When Co₈Rh (I4/mmm) is calculated with r²SCAN, the bulk modulus B is 211 GPa.
When La₃Sb (Pm3̄m) is calculated with PBEsol, the density of states within about 0.4 eV of the Fermi energy is 1.133 states/eV per atom.
When Zn_{Fe} in FeLa₂LiO₆ (R3̄) (substitution level 1/4) is calculated with HSE06 (remark: not the ground state; doubtful), the theoretical largest gap near EF is 1.016 eV and the theoretical occupied-unoccupied gap is 1.016 eV.
When S_{O} (4-fold site) in MoLa₂O₆ (I4₁/acd) (substitution level 1/24) is calculated with HSE06 (remark: doubtful: it includes the strain energy of another functional's geometry), the substitution energy is 4.17 eV.
We ran optB88-vdW on the (11-20) surface of Sc2SnN (R-3m) (4.9 Å film) (remark: doubtful: it includes the strain energy of another functional's geometry) and found that its surface energy σ is 1.58 J/m².
We ran BEEF-vdW on the alpha′-InAg₃ (111) surface (Pm3̄m) (slab thickness = 4.8 Å) and found that its workfunction is 4.36 eV.
We ran r²SCAN on CuMg₃Sr (P2₁/m) and found that its cell length a is 5.839 angstrom, its b-axis lattice constant is 6.130 angstrom and its c lattice constant is 7.472 angstrom.
We ran HSE06 on the AlAu₆Pd₂ (110) surface (C2/m) (slab thickness = 5.8 Å) (remark: doubtful) and found that its density of states within about 0.2 eV of the Fermi energy is 0.225 states/eV per atom.
When Zr_{Cu} in Cu₂BaO₂ (I4₁/amd) (substitution level 1/12) is calculated with PBEsol (remark: doubtful), the total spin magnetic moment of the cell is 0.407 Bohr magnetons and the maximum spin magnetic moment on a single atom is 0.126 Bohr magnetons.
When Sn₃Si₆C (Imm2) is calculated with r²SCAN+SOC (remark: doubtful: it includes the strain energy of another functional's geometry), the formation energy is 0.37 eV per atom.
When the magnesium selenate (100) surface (I4̄) (slab thickness = 13.5 Å) is calculated with MACE-MPA-0 (machine-learned potential), the surface energy σ is 0.37 J/m².
When Nb_{Ta} in AlNiCoTa (F4̄3m) (substitution level 1/8) is calculated with LDA (remark: doubtful: it includes the strain energy of another functional's geometry), the substitution energy is 0.16 eV.
When the Cu₂Sc₃ (110) surface (P4/mmm) (slab thickness = 9.1 Å) is calculated with r²SCAN+D3(BJ)-ATM (remark: doubtful: it includes the strain energy of another functional's geometry), the surface energy σ is 1.48 J/m².
We ran PBEsol on Ag substituting for Rh in Zr5Rh2Pt (Fmmm) (1 in 8) and found that its density of states within about 0.4 eV of the Fermi energy is 1.096 states/eV per atom.
When In₂PbO₄ (C2/m) is calculated with LDA, the density of states within about 0.4 eV of the Fermi energy is 0.173 states/eV per atom.
We ran r²SCAN+rVV10 on Ge₂SbTe₃ (P2₁/m) and found that its volume is 30.4 Å3/atom.